Computed values

c-BN, point defect F_N, neutral charge state by PBEsol (remark: from a small supercell, whose images affect the defect strongly; rough, as a distortion around the defect is nearly unstable) => bond-stretching force constant k between F and its nearest B neighbor -2.8 eV/Å², bond-stretching force constant between fluorine and each of its 2nd to 4th closest boron atoms -2.3 eV/Å²